monoclinic InGaAl₄P₆ in No. 8 by HSE06@PBE -> computed band gap 2.27 eV
orthorhombic TaW₂ (0 0 1) in No. 69, film 6.8 angstroms in thickness by DFT (PBEsol) -> surface energy 3.62 J/m²
monoclinic BiSbSeTe₂ in No. 6 by PET-OMat-S+D3(BJ) (machine-learned potential) -> volume 31.1 Å³ per atom
hexagonal boron monoarsenide in No. 187, 2D sheet, thickness of 3 layers by rev-vdW-DF2 -> cleavage energy 0.31 J/m²